* Cd₄Hg₂SeSTe₄ (space group C2): r²SCAN a-axis length 6.412 Å, length of lattice vector b 19.01 Å, unit-cell edge length c 6.412 Å, ρ 6.255 g cm⁻³, mean distance to the closest neighbouring atom 2.719 Å, interaxial angle β in the conventional cell 90.01 °
* ordered W$_{0.6}$Mo$_{0.4}$ (space group Fmmm), -3% equibiaxial strain in (001), other strain components zero: WC average DOS within approximately ±0.2 eV of the Fermi level 0.530 states/eV per atom
* Cd3SeTe2 (space group I-4m2), -1.6% biaxial strain in the (001) plane: PBE0@PBE (remark: doubtful: the k-mesh, or the interpolation on it, may be too coarse) theoretical minimum direct energy gap 1.971 eV
* Co$_{3}$Pt$_{2}$Cu$_{3}$ (space group P4mm): EAM (force field) mean atomic volume 11.9 Å3/atom